Calculations on a neutral Ga vacancy in In2GaSb3 in P3m1 (24-atom cell) with PBEsol (remark: doubtful) yield a density of states N(E) averaged over approximately EF ± 0.4 eV of 0.331 states/eV per atom.
Calculations on carbon incorporated on the nitrogen sublattice (next to 2 Hf and 4 Ti) in tetragonal HfTiN2 in No. 123 (25% C doping) with SCAN yield a density of states N(E) averaged over approximately EF ± 0.4 eV of 0.337 states/eV per atom.
Calculations on InGa2AsSb2 in P3m1 with PBE+D3(BJ) yield a density of states N(E) averaged over approximately EF ± 0.4 eV of 0.085 states/eV per atom.
Calculations on Si substituting for As (8-fold site) in YCuAs2 in P4/nmm (1 in 16) with MS2 yield a density of states N(E) averaged over approximately EF ± 0.4 eV of 0.190 states/eV per atom.
With PBEsol, we obtain for tetragonal Cs2TeSeO8 in No. 119 a density of states N(E) averaged over approximately EF ± 0.4 eV of 0.811 states/eV per atom.
Calculations on Ta4C3Si in P63/mmc with PBEsol yield a density of states N(E) averaged over approximately EF ± 0.4 eV of 0.370 states/eV per atom.
With PBEsol, we obtain for ruthenium incorporated on the iron sublattice in rhombohedral FeNiAs4 in No. 166 (1-in-4 replacement) a density of states N(E) averaged over approximately EF ± 0.4 eV of 0.556 states/eV per atom.
Calculations on tin incorporated on the gallium sublattice (site 1 of 3) in orthorhombic Ta3Nb3Ga4 in No. 38 (25% Sn doping) with PBEsol yield a density of states N(E) averaged over approximately EF ± 0.4 eV of 0.403 states/eV per atom.
With PBEsol, we obtain for monoclinic Ta3Nb2C5 in No. 12 a density of states N(E) averaged over approximately EF ± 0.4 eV of 0.329 states/eV per atom.
Calculations on Sb substituting for Te in MoReS3Te in P3m1 (1 in 4) with PBE yield a density of states N(E) averaged over approximately EF ± 0.4 eV of 0.274 states/eV per atom.
With vdW-DF-cx, we obtain for monoclinic Pt4SSe7 in No. 6 a density of states N(E) averaged over approximately EF ± 0.4 eV of 0.249 states/eV per atom.
Calculations on chromium incorporated on the vanadium sublattice in hexagonal MoVS4 in No. 187 (1-in-4 replacement) with LDA yield a density of states N(E) averaged over approximately EF ± 0.4 eV of 0.338 states/eV per atom, a spin polarization near EF of -8.14 %, a total spin moment per cell of 0.451 Bohr magnetons and a max. atomic spin moment ms of 0.394 Bohr magnetons.
Calculations on tetragonal WGeSi in No. 107 with AM05 (remark: doubtful: the average over energy may be far from the value at the Fermi level itself, and can even change the other way) yield a density of states N(E) averaged over approximately EF ± 0.4 eV of 0.193 states/eV per atom.
Calculations on a neutral Al-on-W antisite in NbWAlC in P63mc (32-atom cell) with PBEsol yield a density of states N(E) averaged over approximately EF ± 0.4 eV of 0.420 states/eV per atom.
Calculations on tetragonal KIn2Ga2 in No. 139 with LDA yield a density of states N(E) averaged over approximately EF ± 0.4 eV of 0.305 states/eV per atom.
With LDA, we obtain for a neutral carbon antisite on the germanium site in rhombohedral Si2CGe in No. 160 (+0.5% biaxial strain in the (0001) plane of the ordered structure, 28-atom supercell) a density of states N(E) averaged over approximately EF ± 0.4 eV of 0.179 states/eV per atom.
With PBE+rVV10L, we obtain for C substituting for As (site 8 of 8) in Sc3B5As8 in Pm (1 in 16) a density of states N(E) averaged over approximately EF ± 0.4 eV of 0.319 states/eV per atom.
With revTPSS, we obtain for hexagonal ScRuP in No. 189 a density of states N(E) averaged over approximately EF ± 0.4 eV of 0.350 states/eV per atom.
Calculations on a neutral Se interstitial in Cu2SeTe in Pmm2 (32-atom cell) with r2SCAN yield a density of states N(E) averaged over approximately EF ± 0.4 eV of 0.353 states/eV per atom.
Calculations on the (100) surface of PdNiGe2 in Pmn21 (5.3 Å film) with r2SCAN yield a density of states N(E) averaged over approximately EF ± 0.4 eV of 0.466 states/eV per atom.
With PBE+D3(BJ), we obtain for P substituting for S (site 3 of 4) in Ta2CuS4 in P3m1 (1 in 16) (remark: doubtful) a density of states N(E) averaged over approximately EF ± 0.4 eV of 0.411 states/eV per atom.
Calculations on copper incorporated on the lithium sublattice in hexagonal Li3Ag in No. 194 (1-in-18 replacement) with optB88-vdW yield a density of states N(E) averaged over approximately EF ± 0.4 eV of 0.329 states/eV per atom.
With PBE, we obtain for titanium incorporated on the tantalum sublattice (site 2 of 2) in monoclinic ZrTa4C5 in No. 12 (1-in-12 replacement) a density of states N(E) averaged over approximately EF ± 0.4 eV of 0.289 states/eV per atom.
Calculations on Mn2CoNiAl2Si2 in P-4m2 with PBEsol yield a density of states N(E) averaged over approximately EF ± 0.4 eV of 0.473 states/eV per atom.